Computed values

compound  case  functional  remark  result
Mg-substituted BP (F-43m, B-site dopant fraction 3.12%, dopant concentration 1.3×10²¹ cm⁻³)  neutral dopants on a regular lattice, r2SCAN cell of the dopant-free crystal, SOC off  TASK on r2SCAN geometries  not checked against measurements  doping-induced shift of the lowest VBM-derived level -0.935 eV; spectral weight of the lowest VBM-derived level 22 %; energy shift upon doping of the second-lowest component of the split valence band maximum 0.332 eV; SW of the 2nd-lowest VBM sublevel 74 %
zinc-blende SiC (3C, F-43m) with 3.12% S substitution on the Si sublattice (1.5×10²¹ dopants/cm³)  without spin-orbit coupling, r2SCAN cell size and shape kept as before doping, periodically spaced neutral dopants, local point group 3m  LAK on r2SCAN geometries  not checked against measurements  doping-induced shift of the lowest VBM-derived level -0.067 eV; spectral weight of the lowest VBM-derived level 64 %; energy shift upon doping of the second-lowest component of the split valence band maximum 0.155 eV; SW of the 2nd-lowest VBM sublevel 27 %
ZnSe (F-43m) with Sb on 6.25% of the Se sites (1.4×10²¹ cm⁻³)  periodic array of neutral dopants, at the undoped r2SCAN lattice, no spin-orbit coupling  TASK on r2SCAN geometries  not checked against measurements; its carriers are neither clearly free nor bound; the valence band edge is ill-defined  ΔE on doping, lowest split VBM level (minority spin) -0.344 eV; spectral weight of the lowest-lying minority-spin level derived from the valence-band edge 41 %; doping-induced valence-band-edge shift ΔEv for the second-lowest split component (minority spin) 0.631 eV; minority-spin spectral weight of the second-lowest VBM sublevel 56 %
GaP:Ge (F-43m, N_Ge = 3.9×10²⁰ cm⁻³, 1.56% of P sites)  neutral dopants on a regular lattice, r2SCAN cell of the dopant-free crystal, SOC off  LAK on r2SCAN geometries  not checked against measurements; its carriers are neither clearly free nor bound; the valence band edge is ill-defined  doping-induced shift of the lowest VBM-derived level -0.270 eV; spectral weight of the lowest VBM-derived level 26 %; energy shift upon doping of the second-lowest component of the split valence band maximum 0.171 eV; SW of the 2nd-lowest VBM sublevel 73 %
hexagonal SiC (4H, P6₃mc) containing 7.6×10²⁰ Cd atoms/cm³ in place of 1.56% of the C atoms  neutral dopant in a periodic supercell, hexagonal site with 4 Si neighbors, undoped r2SCAN lattice parameters, 3m site symmetry, without SOC  HSE06 on r2SCAN geometries  not checked against measurements  doping-induced energy shift of the lowest VBM sublevel, majority spin -0.113 eV; spectral weight of the lowest component of the split valence band maximum in the majority-spin channel 87 %; majority-spin VB edge shift (doped − undoped), second-lowest split level 1.889 eV; majority-spin spectral weight of the second-lowest VBM sublevel 7 %
AlAs:Mg (F-43m, N_Mg = 3.4×10²⁰ cm⁻³, 1.56% of Al sites)  neutral dopants on a regular lattice, r2SCAN cell of the dopant-free crystal, SOC off  DFT-r2SCAN  not checked against measurements  doping-induced shift of the lowest VBM-derived level -0.267 eV; spectral weight of the lowest VBM-derived level 10 %; energy shift upon doping of the second-lowest component of the split valence band maximum 0.056 eV; SW of the 2nd-lowest VBM sublevel 90 %
hexagonal SiC (4H, P6₃mc) containing 7.6×10²⁰ Bi atoms/cm³ in place of 1.56% of the C atoms  neutral dopant in a periodic supercell, hexagonal site with 4 Si neighbors, undoped r2SCAN lattice parameters, 3m site symmetry, without SOC  LAK on r2SCAN geometries  not checked against measurements; another form is close in energy, and other methods may prefer it; its carriers are neither clearly free nor bound; the valence band edge is ill-defined  doping-induced shift of the lowest VBM-derived level -0.169 eV; spectral weight of the lowest VBM-derived level 69 %; energy shift upon doping of the second-lowest component of the split valence band maximum 0.602 eV; SW of the 2nd-lowest VBM sublevel 26 %
4H-SiC (P63mc) with Mn on 1.56% of the Si sites (7.6×10²⁰ cm⁻³)  periodic array of neutral dopants, site beside 4 C (quasi-cubic), at the undoped r2SCAN lattice, site symmetry 3m, no spin-orbit coupling  HSE06 on r2SCAN geometries  not checked against measurements; another form is close in energy, and other methods may prefer it  doping-induced energy shift of the lowest VBM sublevel, majority spin -0.083 eV; spectral weight of the lowest component of the split valence band maximum in the majority-spin channel 87 %; majority-spin VB edge shift (doped − undoped), second-lowest split level 1.449 eV; majority-spin spectral weight of the second-lowest VBM sublevel 9 %
thallium-doped Si3Ge (P-4m2) with [Tl_Si] = 1.5×10²¹ cm⁻³ (4.17% of that sublattice)  ordered alloy, charge-neutral dopants repeated periodically, Si_2Ge_2-coordinated site, cell at the pristine-host r2SCAN lattice, site symmetry mm2 (C2v), spin-orbit omitted  HSE06 on r2SCAN geometries  not checked against measurements; another form is close in energy, and other methods may prefer it  doping-induced shift of the lowest VBM-derived level -0.937 eV; spectral weight of the lowest VBM-derived level 7 %; energy shift upon doping of the second-lowest component of the split valence band maximum -0.810 eV; SW of the 2nd-lowest VBM sublevel 9 %; shift upon doping of the third-lowest split VB-edge level 0.305 eV; third-lowest split VB-edge level spectral weight 41 %
c-Ge (Fd-3m) containing 1.4×10²¹ Mg atoms per cm³ on lattice sites (3.12 at.%)  periodic charge-neutral doping, pristine r2SCAN lattice constants, SOC not included, using the L-valley conduction band edge  HSE06 on r2SCAN geometries  not checked against measurements  doping-induced shift of the lowest VBM-derived level -0.886 eV; spectral weight of the lowest VBM-derived level 15 %; energy shift upon doping of the second-lowest component of the split valence band maximum 0.368 eV; SW of the 2nd-lowest VBM sublevel 82 %
Al-doped MgZnO2 (Pmc2₁) with 3.12% of the Zn sites replaced by Al (6.6×10²⁰ cm⁻³)  ordered alloy, neutral dopants in a periodic supercell, undoped r2SCAN lattice parameters, without SOC  TASK on r2SCAN geometries  not checked against measurements  doping-induced shift of the lowest VBM-derived level -0.064 eV; spectral weight of the lowest VBM-derived level 30 %; energy shift upon doping of the second-lowest component of the split valence band maximum 0.043 eV; SW of the 2nd-lowest VBM sublevel 58 %
hexagonal SiC (4H, P6₃mc) containing 3.8×10²⁰ Te atoms/cm³ in place of 0.781% of the C atoms  periodic dopant array (neutral), hexagonal site, first shell 4 Si, lattice not relaxed for doping (undoped r2SCAN), Cs point group at the site, without SOC  DFT-r2SCAN  not checked against measurements; another form is close in energy, and other methods may prefer it  doping-induced shift of the lowest VBM-derived level -0.082 eV; spectral weight of the lowest VBM-derived level 27 %; energy shift upon doping of the second-lowest component of the split valence band maximum 0.048 eV; SW of the 2nd-lowest VBM sublevel 41 %; shift upon doping of the third-lowest split VB-edge level 0.251 eV; third-lowest split VB-edge level spectral weight 16 %
GaAs:Sn (F-43m, N_Sn = 6.9×10²⁰ cm⁻³, 3.12% of As sites)  neutral dopants on a regular lattice, r2SCAN cell of the dopant-free crystal, SOC off  DFT-r2SCAN  not checked against measurements  doping-induced shift of the lowest VBM-derived level -0.554 eV; spectral weight of the lowest VBM-derived level 17 %; energy shift upon doping of the second-lowest component of the split valence band maximum 0.220 eV; SW of the 2nd-lowest VBM sublevel 81 %
2H-MoS2 (P63/mmc) with Fe on 4.17% of the Mo sites (7.7×10²⁰ cm⁻³)  bulk layered crystal, periodic array of neutral dopants, at the undoped r2SCAN+rVV10 lattice, site symmetry mm2, no spin-orbit coupling  TASK on r2SCAN+rVV10 geometries  not checked against measurements; another form is close in energy, and other methods may prefer it  doping-induced energy shift of the lowest VBM sublevel, majority spin -0.429 eV; spectral weight of the lowest component of the split valence band maximum in the majority-spin channel 22 %; majority-spin VB edge shift (doped − undoped), second-lowest split level 0.045 eV; majority-spin spectral weight of the second-lowest VBM sublevel 65 %; doping-induced shift of the third-lowest split valence-band-edge level (majority spin) 0.392 eV; spectral weight of the third-lowest level into which the valence band edge splits, majority spin 9 %
Zn2SnO4 (P4122) with Si on 12.5% of the Sn sites (1.5×10²¹ cm⁻³)  periodic array of neutral dopants, at the undoped r2SCAN lattice, no spin-orbit coupling  LAK on r2SCAN geometries  not checked against measurements  doping-induced shift of the lowest VBM-derived level 0.002 eV; spectral weight of the lowest VBM-derived level 74 %; energy shift upon doping of the second-lowest component of the split valence band maximum 0.135 eV; SW of the 2nd-lowest VBM sublevel 21 %
P-substituted ZnSe (F-43m, Se-site dopant fraction 6.25%, dopant concentration 1.4×10²¹ cm⁻³)  neutral dopants on a regular lattice, r2SCAN cell of the dopant-free crystal, SOC off  DFT-r2SCAN  not checked against measurements  doping-induced shift of the lowest VBM-derived level -0.558 eV; spectral weight of the lowest VBM-derived level 9 %; energy shift upon doping of the second-lowest component of the split valence band maximum 0.196 eV; SW of the 2nd-lowest VBM sublevel 89 %